* clean (001)-oriented slab of monoclinic HfO2, etch step CH2F2(g) → CH2F (on 1 Hf and 1 O) + F (on 2 Hf), with the surface's Hf-O parted (CH2F2 breaking its C-F bond), 1.06 nm² surface cell: transition-state theory on HSE06-D3(BJ)//r2SCAN+rVV10 (remark: not checked against measurements; the surface is metastable, as it has a lower form) log10 of the rate of passing over the activation barrier in s⁻¹ per available site, gas reactant at 1 Torr, 25 °C -8.3, log10 of the rate of passing over the activation barrier in s⁻¹ per available site, gas reactant at 1 Torr, 250 °C -4.2, log10 of the rate of passing over the activation barrier in s⁻¹ per available site, gas reactant at 1 Torr, 600 °C -1.7, lg(k/s⁻¹) at 25 °C, reactant already adsorbed -7.3, lg(k/s⁻¹) at 250 °C, reactant already adsorbed 1.1, lg(k/s⁻¹) at 600 °C, reactant already adsorbed 5.6
* a free-standing (111) film of 6 cation layers cut from polar orthorhombic (Pca21) Hf0.5Zr0.5O2, polar axis c, Hf and Zr in alternate planes, with 1 × (OH⁻ added on the positive face and H⁺ added on the negative face), doped with 1 Sr for Hf and 1 O vacancy per 45 Å² cell, dopants in the outermost cation layer at the polarization's positive face: r2SCAN on r2SCAN+rVV10 geometries (remark: not checked against measurements; includes a lasting rearrangement of the host) dopant solution energy (rocksalt SrO consumed, monoclinic HfO2 formed) -1.771 eV per Sr
* intermediate in the gas-phase ligand-exchange reaction Ti(CH3)3I + Al(CH3)3 → Ti(CH3)4 + Al(CH3)2I, off-pathway species, S = 0, with both reactant-side and product-side bonds: ωB97X-D3(BJ) r_Ti–I (bond cleaved in the reaction) 2.85 Å, bond order (Mayer) of the Ti–I bond broken on going from reactants to products 0.59, r_Al–C (bond cleaved in the reaction) 2.03 Å, bond order (Mayer) of the Al–C bond broken on going from reactants to products 0.75, r(Ti–C) for the bond made in the reaction 2.47 Å, Mayer bond index of the Ti-C bond that the reaction creates 0.43
* alpha-gallium(III) nitride, Mn_Ga-As_N, charge 0, spin 2, about C3v symmetry, nucleus: Ga with 3 N at 1.93 to 1.94 Å and 1 As at 2.30 Å, 3.86 Å from the atom with the most spin, mean of 3 alike: r2SCAN on HSE06 geometries (remark: the isotropic part lacks core polarization; in a test radical the isotropic part was over 25% off the all-electron value) A_iso(⁶⁹Ga) 11.9 MHz, anisotropic part (A∥ − a_iso)/2 of the ⁶⁹Ga hyperfine interaction 1.03 MHz
* Li-doped ZnTe (F-43m, 6.25% of Zn sites substituted, 1.1×10²¹ cm⁻³), ordered neutral dopants, r2SCAN+rVV10 lattice parameters of the pristine host, spin-orbit coupling neglected: LAK on r2SCAN geometries (remark: not checked against measurements) L-valley offset from the conduction band edge in the undoped material 0.256 eV, conduction valley shift (E_L − E_c)_doped − (E_L − E_c)_undoped -0.026 eV
* charge-compensated Y-doped tetragonal Hf0.5Zr0.5O2 (P42/nmc) with Y on 12.5% of cation sites and vacancies on 3.12% of O sites, lattice-matched to the polar phase's (001) plane under 0% biaxial strain, own minimum-energy orientation, cation disorder from a single Hf14Zr14Y4O62 SQS: DFT (r2SCAN) (remark: the same calculation in r2SCAN+rVV10 missed its lab check; the tetragonal cell is distorted, and is tetragonal only on average) ΔE relative to the polar Pca2_1 film 10.6 meV per formula unit
* Ta3N5 [Cmcm], Pd on Ta's site, on the 4c site with 6 N neighbours at a mean 2.08 Å: r2SCAN with HSE06 band edges (remark: a lower state may be missing; less sure for a partly filled d or f shell) (-1/-2) CTL above the VBM 1.40 eV, (-1/-2) CTL below the CBM 0.87 eV, (-2/-3) CTL above the VBM 1.67 eV, (-2/-3) CTL below the CBM 0.60 eV
* 4H-SiC [P63mc], F on C's site next to Si on C's site, in its lowest form at each charge: hybrid DFT (HSE06) (remark: not checked against measurements) relaxation volume in charge state +3 with the Fermi level at the valence band maximum 20.6 Å³, relaxation volume for q = +3, E_F at the CBM 21.6 Å³, biaxial strain coefficient of the formation energy ((001) plane, tensile strain positive) in charge state +3, Fermi energy at the valence-band maximum -603 meV/%, strain sensitivity of the defect formation energy under [100] uniaxial tensile stress, signed minimum over orientations (q = +3, Fermi level at VBM) -290 meV/%, max. dE_f/dε over orientations (uniaxial stress ∥ [100], tensile ε > 0, q = +3, E_F = E_VBM) -171 meV/%
* Ge(100)-(2×1):I with one I per dimer atom, etch step (*Ge)2(*GeI)GeI + I2(g) → (*Ge)(*GeI)GeI2 + *GeI (I2 breaking the Ge-Ge back bond), 1.28 nm² surface cell: rev-vdW-DF2//r2SCAN+rVV10 (remark: r2SCAN+rVV10 missed its lab check on barriers; a barrierless path may exist; a higher saddle may lie on the way; a lower path may exist; the saddle may be that of another motion) barrier height ΔE‡ above the adsorbed pre-reaction complex 1.61 eV, E_TS (relative to separated reactants) 1.24 eV, backward activation energy E_a,b 0.28 eV, overall forward barrier (maximum energy rise between any two states in reaction order) 1.61 eV
* (101) face of alpha-cristobalite SiO2 carrying 4.9 hydroxyls per square nanometre as single silanols, Mo atom (in C4H13MoN2O; bonded to 2 N and O, and to O of the surface) of the adsorbed product of the step O-Mo(NMe2)3* + H2O → O-Mo(NMe2)2(OH)* + HNMe2 (earlier: Mo(NMe2)4 binds at O-H and loses NMe2 as HNMe2), surface coverage 0.61 nm⁻²: HSE06 ΔSCF on r2SCAN+rVV10 geometries (remark: not checked against measurements; not fully relaxed in its magnetic state; the product may have lower forms; less sure for a transition metal in a compound) core-level Mo 3d5/2 binding-energy shift (relative to Mo bonded to 4 N in gaseous Mo(NMe2)4) 1.61 eV
* SiO2 on polar-face GaN, O atom (bonded to 4 Ga at 1.91 to 2.08 Å; 0.2 Å from the defect's centre; 1.4 Å into the GaN from the interface at the Ga face (0001) of GaN) at an N vacancy (charge +3; 1.3 Å into the GaN from the interface at the Ga face (0001) of GaN) in a stack: PBEsol ΔSCF on HSE06 geometries (remark: atoms' shifts narrowly missed their lab check; one small model of the interface; includes a wider rearrangement of the stack; atoms move off their sites; includes this model's interface dipole) final-state shift ΔE_FS(O 1s) vs. the mean line inside a-SiO2 without the defect -2.05 eV
* the reaction BH2Cl* → BH2* + Cl* on Rh(100): harmonic transition-state theory on RPBE//rev-vdW-DF2 base-10 logarithm of the forward reaction rate constant in s⁻¹ at 200 °C 12.6, base-10 logarithm of the forward reaction rate constant in s⁻¹ at 300 °C 12.6, base-10 logarithm of the forward reaction rate constant in s⁻¹ at 400 °C 12.6, log10 of the reverse rate constant in s⁻¹ at 300 °C, per site at unit coverages 2.4, common logarithm of the reaction probability per molecule striking the surface from the gas at 300 °C 0.0
* tungsten carbide [P-6m2], migration of the He interstitial, highest saddle point for 3D diffusion, He coordinated by 1 C and 2 W, host C displaced from lattice sites: DFT (r2SCAN) shortest He-C interatomic distance 1.70 Å, shortest He-W interatomic distance 1.80 Å, distance from He to the nearest ideal C lattice site (vacant) 0.81 Å, He jump distance 1.06 Å
* β-silicon nitride, point defect Sc_Si, defect charge of -1: r2SCAN + T-matrix (remark: not checked against measurements; the defect's scattering is probably a little low; a charged defect's resonance can depend on the cell's size; this method makes the pure crystal's conductivity far too high) lowest frequency of resonant phonon scattering, identified from phase shifts, sharp or broad 4.9 THz
* silicon-I, O_i-Pt_Si, overall spin moment 0 μB when the defect charge is 0, 1 μB when it is -1: hybrid DFT (HSE06) (remark: such energies were too low in their lab check) vertical emission energy for radiative electron capture at charge state 0 0.10 eV, Franck-Condon photoionization energy for electron release from charge -1 0.33 eV, vertical luminescence energy for valence-band hole capture, initial defect charge -1 0.81 eV, vertical optical ionization energy, hole to the valence band, initial charge state 0 1.04 eV
* 4H polytype of SiC (P6₃mc) in which nitrogen occupies 0.781% of the silicon sites (3.8×10²⁰ dopants per cm³), neutral dopants periodically arranged on quasi-cubic sites (4 C neighbors, C_s symmetry), undoped lattice constants from r2SCAN, SOC omitted: LAK on r2SCAN geometries (remark: not checked against measurements; another form is close in energy, and other methods may prefer it) calculated mean energy of the second-lowest minority-spin in-gap impurity band relative to the VBM 2.33 eV, calculated energy of the bottom of the second-lowest minority-spin in-gap impurity band above the valence-band maximum 2.16 eV, calculated second-lowest minority-spin in-gap impurity band, top above E_VBM 2.43 eV, band filling of the second-lowest minority-channel impurity band inside the gap 0.0 %, N site projection of the second-lowest impurity band in the minority-spin gap 26 %, projection of the second-lowest minority-spin in-gap impurity band onto the atoms adjacent to N 34 %
* single Zr adatom at a close-packed step of fcc Co(100): r2SCAN+rVV10 (remark: this method missed its lab check on barriers) E_d on the upper terrace (hop mechanism) 0.253 eV, hopping activation energy along the base of the step 0.093 eV, E_hop for descent over the step (from the upper edge) 0.791 eV, ES barrier for descent by hopping, E_saddle(step) − E_saddle(terrace) 0.606 eV, exchange barrier for interlayer transport down the step, measured from the upper-edge site 0.475 eV, E_ES (exchange), descent saddle relative to terrace saddle 0.290 eV
* Si2H6 adsorbed on Si-terminated IrSi(011) (axes b < a < c) precovered with 4.4 PF3 per nm², surface cell area 1.57 nm²: optB88-vdW//rev-vdW-DF2 (remark: the same calculation in rev-vdW-DF2 missed its lab check on clean surfaces; an adsorbed state may be short-lived; it may split as it lands; it binds differently on the clean surface) adsorption energy relative to that on the clean surface (positive = destabilized) -0.01 eV
* bare Ru(10-10) surface, ordered monolayer of the carboxylic acid C9H18O2 (R-COOH → RCOO* + ½ H2, R = octyl), coverage 4.36 molecules nm⁻², 1 per surface cell: optB88-vdW on rev-vdW-DF2 geometries (remark: this kind of calculation missed its lab check; such changes were mostly too negative; noisy by about 0.05 eV) coating-induced work function change -1.37 eV
* silylation channel of the gas-phase MoF5 + SiH2Cl2 reaction leading to Mo(SiHCl2)F4 + HF: transition-state theory with Eckart tunneling on ωB97M-V//ωB97X-D3(BJ) (remark: not checked against measurements) log₁₀[k_∞(100 °C)/(cm³ molec⁻¹ s⁻¹)] -36.2, log₁₀[k_∞(200 °C)/(cm³ molec⁻¹ s⁻¹)] -31.7, log₁₀[k_∞(300 °C)/(cm³ molec⁻¹ s⁻¹)] -28.7, log₁₀[k_∞(400 °C)/(cm³ molec⁻¹ s⁻¹)] -26.6
* RuTi [Pm-3m], Hf dissolved, chemical potentials bounded by the elemental phases or spontaneous vacancy formation, competing compounds not considered: DFT (r2SCAN) (remark: this method missed its lab check) activation energy for Ti-vacancy-mediated diffusion at equilibrium under Ru-rich conditions, referenced to the most stable site 4.84 eV, Ti-rich equilibrium activation enthalpy of diffusion via V_Ti, with its most stable site as the zero of energy 6.53 eV
* water-induced In–As bond scission in aqueous In(OH)2(H2O)-AsH2 (a molecular model of InAs), 1 additional explicit water molecule(s), neat water, hydrolysis pathway: r2SCAN-D4/SMD//B3LYP-D4 (remark: this method missed its lab check; the metal has fewer neighbors than in many solids, so may react far more easily than its film; the metal may hold too few waters; ωB97M-V's barriers on metals are below measured ones) ΔG‡ at 25 °C (maximum rise in G from the reactants or any prior minimum) 93.9 kJ mol⁻¹, log10 of the per-bond transition state theory rate in s⁻¹ at 25 °C in pure H2O -3.7
* OH-terminated anatase TiO2(001) (4.7 terminal OH nm⁻²), surface Ti atom (bonded to 5 O, and to N of the adsorbate; 1.5 Å below the adsorbate-free surface's top heavy atom) beside intact adsorbed NEt3, surface coverage 0.78 nm⁻²: r2SCAN ΔSCF on r2SCAN+rVV10 geometries (remark: the real surface's full reconstruction is left out; at best metastable, as a reacted form is lower; less sure for a transition metal in a compound) titanium 2p3/2 core-electron binding energy shift (ΔCEBE) from the same level in the substrate -0.16 eV, Ti 2p3/2 initial-state shift vs. the substrate line -0.18 eV, final-state relaxation term in BE(Ti 2p3/2) − BE(substrate Ti 2p3/2) 0.02 eV
* amorphous In-Zn oxide (In:Zn = 1:2), O atom (bonded to 3 In and 1 Zn; 2.97 Å from the defect) at interstitial H (charge -1; as H on metal; nearest metals Zn at 1.9 Å, In at 1.9 Å, Zn at 1.9 Å, Zn at 3.2 Å and Zn at 3.2 Å): LAK on r2SCAN geometries (remark: such values missed their lab check; a learned potential made the glass; usually not the lowest form at this charge; includes a lasting rearrangement of the glass) oxygen-17 quadrupolar coupling C_Q 3.25 MHz
* a-Ga-Zn-O (cation ratio Ga:Zn = 2:1), O atom (bonded to 2 Ga and 1 Zn; 3.68 Å from the defect) at interstitial H (charge -1; as a hydroxyl; nearest metals Zn at 2.4 Å, Ga at 2.4 Å, Ga at 2.4 Å, Zn at 2.5 Å and Ga at 2.6 Å): LAK on r2SCAN geometries (remark: such values missed their lab check; a learned potential made the glass; metals trap two of the electrons; includes a lasting rearrangement of the glass) oxygen-17 quadrupolar coupling C_Q 5.31 MHz
* a-In-Zn-O (cation ratio In:Zn = 2:1), O atom (bonded to 3 In; 3.09 Å from the defect) at an O vacancy holding one H (charge -1; as H on metal; the missing O was bonded to 3 In; nearest metals In at 1.8 Å, In at 2.0 Å, In at 3.0 Å, In at 3.5 Å and Zn at 3.5 Å): LAK on r2SCAN geometries (remark: such values missed their lab check; a learned potential made the glass; it may ionize in a larger cell; metals trap two of the electrons, and in HSE06 such forms are almost never as stable as charge +1; includes a lasting rearrangement of the glass) oxygen-17 quadrupolar coupling C_Q 5.16 MHz
* amorphous In-Zn oxide (In:Zn = 1:5), O atom (bonded to 1 In and 3 Zn; to 1 In and 2 Zn without the defect; 3.12 Å from the defect) at an O vacancy (charge 0; the missing O was bonded to 1 In and 3 Zn; nearest metals Zn at 1.7 Å, In at 1.8 Å, Zn at 2.1 Å, Zn at 2.2 Å and Zn at 3.2 Å): DFT (r2SCAN) (remark: not checked against measurements; a learned potential made the glass; includes a lasting rearrangement of the glass; with the core hole its sign may differ) initial-state O 1s binding energy relative to the average for oxygen in the defect-free film -0.14 eV, initial-state oxygen 1s core-electron binding energy minus that of the same atom without the defect 0.06 eV
* wurtzite AlN [P63mc], C on N's site next to Ca on Al's site, charge +1, spin 1/2, about Cs symmetry, nucleus: N with 3 Al at 1.90 to 1.94 Å and 1 Ca at 2.23 Å, with the most spin: r2SCAN on HSE06 geometries (remark: this charge is never the stable one; in a test radical the isotropic part was over 25% off the all-electron value) isotropic hyperfine parameter A_iso of ¹⁴N 40.2 MHz, ¹⁴N anisotropic hyperfine constant b (A∥ = a + 2b) 32.6 MHz
* monoclinic gallium(III) oxide, point defect C_i, charge state +4, free-carrier scattering neglected, defect concentration 1×10²⁰ cm⁻³, lattice parameters b < c < a: r2SCAN + T-matrix and Boltzmann transport (remark: this method missed its lab check on dopants that give free carriers; the defect's scattering is probably a little low) a-axis phonon thermal conductivity at 300 K 7.79 W m-1 K-1, κ_ph (∥ b, T = 300 K) 10.8 W m-1 K-1, lattice thermal conductivity perpendicular to the ab plane at 300 K 9.85 W m-1 K-1
* Ta [Im-3m], N trapped at a vacancy, vacancies in equilibrium, under 1 bar each of NH3 and H2, if no compound forms: PBEsol on rescaled r2SCAN geometries (remark: not checked against measurements) log10 of the nitrogen solubility (atoms per host atom) at 100 °C -10.5, log10 of the nitrogen solubility (atoms per host atom) at 400 °C -4.7
* amorphous InGaZnO4 (a-InGaZnO4), H atom (neighbours Ga at 1.56 Å (which has 3 O); nearest O at 2.62 and 2.65 Å) at an O vacancy holding one H (charge -1; as H on metal; the missing O was bonded to 1 In, 2 Ga and 1 Zn; nearest metals Ga at 1.5 Å, Zn at 1.7 Å, In at 2.4 Å, Ga at 2.5 Å and Ga at 2.9 Å): DFT (r2SCAN) (remark: such values missed their lab check, which had only other elements; a learned potential made the glass; it may ionize in a larger cell; metals trap two of the electrons, and in HSE06 such forms are almost never as stable as charge +1) nuclear quadrupole coupling constant C_Q of ²H 0.076 MHz, quadrupole asymmetry parameter η 0.04
* α-aluminum oxide [R-3c], point defect Te_O, spin magnetic moments of 1 and 0 μB in charge states +3 and +2, respectively, metastable in charge state +2: DD-r2SCAN (remark: one charge is never the lowest (negative U)) ΔQ (+3/+2) 3.24 amu^½ Å, largest single-atom relaxation between charge states +3 and +2 0.24 Å